Simulation summary

HSE06 at r2SCAN's lattice run on InP, N replacing P adjacent to O replacing P, charge +1, Cs symmetry (remark: the structure may be metastable in r2SCAN) finished: shortest N–In bond length at the defect (64-site supercell, single k-point) = 2.157 Å, average distance between the defect O and its 3 neighbouring In atoms in a supercell of 64 lattice sites sampled at a single k-point = 2.203 Å